* a Ga vacancy with added H near the interface of Al2SiO5 on GaN(0001), 3.5 Å into the GaN from interface 1, the Ga face, (0001), of GaN against Al2SiO5: HISS (remark: one site in one model; the defect moves or rebonds away from this site; includes a wider rearrangement of the stack; not checked against measurements) reaction energy ΔE of passivation by atom exchange with H₂ molecules, for a Fermi level in the middle of the GaN band gap (ΔE < 0 if exothermic) -1.96 eV
* N dangling bond back-bonded to two Si with H added, near the interface of Si₃N₄ with the polar faces of Al₀.₂₅Ga₀.₇₅N, d = 5.4 Å into a-Si₃N₄ from the metal-polar (0001) Al₀.₂₅Ga₀.₇₅N interface (#1): HSE06 (remark: one site in one model; a lower structure may be missing; not checked against measurements) reaction energy ΔE of passivation by atom exchange with H₂ molecules, for a Fermi level in the middle of the Al₀.₂₅Ga₀.₇₅N band gap (ΔE < 0 if exothermic) -2.50 eV
* complex of one oxygen vacancy and 2 hydrogen atoms near the interface of amorphous SiO₂ with the β-Ga₂O₃(2̄01) substrate, depth 1.0 Å in β-Ga₂O₃ (from interface 1): HISS (remark: one site in one model; the passivant doesn't stay bonded at the defect; its depth differs with its charge; not checked against measurements) passivation reaction energy (negative if exothermic) exchanging atoms with H2 molecules (Fermi level at mid-gap of β-Ga2O3) -2.70 eV
* N on O's site with added H near the interface of amorphous Al2O3 on β-Ga2O3(-201), 1.1 Å into the β-Ga2O3 from interface 1: HISS (remark: one site in one model; not checked against measurements) passivation reaction energy (negative if exothermic) exchanging atoms with H2 molecules (Fermi level at mid-gap of β-Ga2O3) -1.98 eV
* Si vacancy with added 3 H near the interface of SiO₂ on Si₀.₇₅Ge₀.₂₅(001) strained to Si, 3.5 Å from interface 1 on the Si₀.₇₅Ge₀.₂₅ side: HSE06 (remark: one site in one model; a nearby site is lower; a lower state of another sort isn't counted; includes a wider rearrangement of the stack; not checked against measurements) reaction energy ΔE of passivation by atom exchange with H₂ molecules, for a Fermi level in the middle of the Si₀.₇₅Ge₀.₂₅ band gap (ΔE < 0 if exothermic) -2.19 eV
* O dangling bond (backed by one Si) with added H near the interface of amorphous SiO2 on monolayer MoS2, d_int = 0.5 Å (in a-SiO₂, from interface #1): HISS (remark: one site in one model; a lower structure may be missing; the same calculation in HSE06 missed its lab check) ΔE_rxn for passivation against H₂ molecules at a mid-gap E_F of monolayer MoS₂ (negative exothermic) -2.80 eV
* C on O's site with added H near the interface of amorphous Al2O3 on amorphous InGaZn4O7, 1.9 Å into the amorphous InGaZn4O7 from interface 1: HISS (remark: one site in one model; includes a wider rearrangement of the stack; an unsure charge correction; the passivant doesn't stay bonded at the defect; not checked against measurements) DFT reaction energy of passivation against H₂ molecules, E_F at mid-gap in amorphous InGaZn₄O₇ (negative values exothermic) -1.55 eV
* Mg on Ga's site with added H near the interface of Si3N4 on the polar faces of GaN, interface 1 (Si₃N₄ on Ga-polar GaN(0001)), 5.9 Å into the GaN: HISS (remark: one site in one model; not checked against measurements) reaction energy ΔE of passivation by atom exchange with H₂ molecules, for a Fermi level in the middle of the GaN band gap (ΔE < 0 if exothermic) -0.10 eV
* O vacancy with added H near the amorphous SiO₂/amorphous InGaZnO₄ interface, d_int = 3.1 Å (in a-InGaZnO₄, from interface #2): r²SCAN (remark: one site in one model; a lower structure may be missing; the passivant doesn't stay bonded at the defect; an unsure charge correction; its depth differs with its charge; not checked against measurements) DFT reaction energy of passivation against H₂ molecules, E_F at mid-gap in amorphous InGaZnO₄ (negative values exothermic) -1.30 eV
* substitutional nitrogen (N_O) with additional hydrogen near the a-Al₂O₃/a-InGaZnO₄ heterointerface, d_int = 2.7 Å (in a-Al₂O₃, from interface #1): HISS (remark: one site in one model; includes a wider rearrangement of the stack; an unsure charge correction; the passivant doesn't stay bonded at the defect; its depth differs with its charge; not checked against measurements) DFT reaction energy of passivation against H₂ molecules, E_F at mid-gap in amorphous InGaZnO₄ (negative values exothermic) -1.80 eV
* Si on Ga's site with added H near the interface of Al2O3 on cation-terminated In0.5Ga0.5As(001), 3.7 Å below interface 1 on the In₀.₅Ga₀.₅As side, top Al₂O₃/cation-terminated In₀.₅Ga₀.₅As(001) interface: HSE06 (remark: one site in one model; the passivant doesn't stay bonded at the defect; includes a wider rearrangement of the stack; not checked against measurements) reaction energy ΔE of passivation by atom exchange with H₂ molecules, for a Fermi level in the middle of the In₀.₅Ga₀.₅As band gap (ΔE < 0 if exothermic) 0.63 eV
* C on Si's site with added H near the interface of nitrided SiO2 on the polar faces of 4H-SiC, depth 3.2 Å into 4H-SiC measured from interface 1, the (0001) Si face of 4H-SiC facing nitrided SiO₂: r²SCAN (remark: one site in one model; the passivant doesn't stay bonded at the defect; not checked against measurements) energy of the passivation reaction with atoms taken from or returned to H₂ molecules, for a Fermi level in the middle of the 4H-SiC band gap (negative when exothermic) -0.58 eV
* O-vacancy–2H complex near the interface of a HfO₂ overlayer on GaN(0001), a-HfO₂/GaN(0001) Ga-face, interface 1, 0.8 Å into the a-HfO₂: r²SCAN (remark: one site in one model; includes a wider rearrangement of the stack; a lower structure may be missing; not checked against measurements) reaction energy ΔE of passivation by atom exchange with H₂ molecules, for a Fermi level in the middle of the GaN band gap (ΔE < 0 if exothermic) -1.57 eV
* an O vacancy with added H near the interface of Al2O3 on GaN(0001), 1.1 Å into the amorphous Al2O3 from interface 2, the N face, (000-1), of GaN against Al2O3: HISS (remark: one site in one model; the defect moves or rebonds away from this site; a lower structure may be missing; the passivant doesn't stay bonded at the defect; its depth differs with its charge; not checked against measurements) reaction energy ΔE of passivation by atom exchange with H₂ molecules, for a Fermi level in the middle of the GaN band gap (ΔE < 0 if exothermic) 0.64 eV
* H-decorated V_Si near the HfO₂/Si(001) interface, at a depth of 3.1 Å in Si, measured from interface 1 between its upper (001) face and HfO₂: r²SCAN (remark: one site in one model; includes a wider rearrangement of the stack; its rebonding leaves an atom further out short of a bond; the passivant doesn't stay bonded at the defect; the defect moves or rebonds away from this site; its depth differs with its charge; not checked against measurements) ΔE_rxn for passivation (ref. molecular H₂, E_F at Si midgap, neg. = exothermic) -0.42 eV
* N dangling bond (back-bonded to two Si atoms) with added H near the Si₃N₄/Si(001) interface, 0.6 Å from interface 1 on the Si side: r²SCAN (remark: one site in one model; a lower structure may be missing; the same calculation in HSE06 missed its lab check) ΔE_rxn for passivation (ref. molecular H₂, E_F at Si midgap, neg. = exothermic) -1.32 eV